Calculated properties

* monoclinic Br5Ca4Sb [No. 12]: phonons at Γ and the response to a field (r2SCAN+rVV10) static relative permittivity supplied to AMSET 7.5, effective polar phonon frequency in energy units 26 meV
* tetragonal Cu2GeMgTe4 [No. 121]: phonons at Γ and the response to a field (r2SCAN+rVV10) static relative permittivity supplied to AMSET 13.9, effective polar phonon frequency in energy units 28 meV
* orthorhombic sodium gallium bismuth antimonide (NaGaBiSb3) [No. 62], temperature: 600, bands: hse06, carriers: electrons, doping: 19: phonons at Γ and the response to a field (r2SCAN+rVV10) static relative permittivity supplied to AMSET 20.1, effective polar phonon frequency in energy units 14 meV
* cubic Ag3P6Si3Sn2 [No. 217], temperature: 600, bands: hse06, carriers: holes, doping: 19: phonons at Γ and the response to a field (r2SCAN+rVV10) static relative permittivity supplied to AMSET 24.6, effective polar phonon frequency in energy units 19 meV
* monoclinic cesium potassium indium antimonide (CsKIn2Sb8) [No. 3], temperature: 600, carriers: electrons, doping: 19: phonons at Γ and the response to a field (r2SCAN+rVV10) static relative permittivity supplied to AMSET 13.6, effective polar phonon frequency in energy units 11 meV
* B2O3-I: phonons at Γ and the response to a field (r2SCAN) static relative permittivity supplied to AMSET 4.9, effective polar phonon frequency in energy units 74 meV
* Te8S [C2], temperature: 300, bands: hse06, carriers: holes, doping: 19: phonons at Γ and the response to a field (r2SCAN+rVV10) static relative permittivity supplied to AMSET 36.8, effective polar phonon frequency in energy units 14 meV
* rhombohedral Ge3Pt4SnTe4 [No. 146], temperature: 300, bands: hse06, carriers: holes, doping: 19: phonons at Γ and the response to a field (r2SCAN+rVV10) static relative permittivity supplied to AMSET 33.7, effective polar phonon frequency in energy units 22 meV
* PbI2 [P63/mmc], temperature: 600, bands: hse06, carriers: holes, doping: 19: phonons at Γ and the response to a field (r2SCAN+rVV10) static relative permittivity supplied to AMSET 11.0, effective polar phonon frequency in energy units 14 meV
* monoclinic cadmium antimonide (CdSb2) [No. 14]: phonons at Γ and the response to a field (r2SCAN+rVV10) static relative permittivity supplied to AMSET 15.5, effective polar phonon frequency in energy units 11 meV
* SiTe2 [P21/c], temperature: 900, bands: hse06, carriers: electrons, doping: 19: phonons at Γ and the response to a field (r2SCAN) static relative permittivity supplied to AMSET 7.9, effective polar phonon frequency in energy units 31 meV
* Na2InGaGe4 [Cc], temperature: 600, bands: hse06, carriers: holes, doping: 19: phonons at Γ and the response to a field (r2SCAN) static relative permittivity supplied to AMSET 24.6, effective polar phonon frequency in energy units 12 meV
* tetragonal AsIn2P [No. 115]: phonons at Γ and the response to a field (r2SCAN+rVV10) static relative permittivity supplied to AMSET 13.9, effective polar phonon frequency in energy units 35 meV
* monoclinic AsCd4P3 [No. 4], temperature: 600, bands: hse06, carriers: holes, doping: 19: phonons at Γ and the response to a field (r2SCAN+rVV10) static relative permittivity supplied to AMSET 23.4, effective polar phonon frequency in energy units 17 meV
* tetragonal scandium indium oxide (Sc2In8O11) [No. 87], temperature: 900, bands: hse06, carriers: electrons, doping: 19: phonons at Γ and the response to a field (r2SCAN) static relative permittivity supplied to AMSET 9.9, effective polar phonon frequency in energy units 62 meV
* monoclinic magnesium cadmium antimonide (Mg3CdSb4) [No. 4], temperature: 300, bands: hse06, carriers: electrons, doping: 19: phonons at Γ and the response to a field (r2SCAN+rVV10) static relative permittivity supplied to AMSET 20.2, effective polar phonon frequency in energy units 18 meV